First-principles data

With rVV10, we obtain for the lead tin oxide PbSnO₂ (space group Pmm2) a cell volume per atom of 19.8 Å3/atom.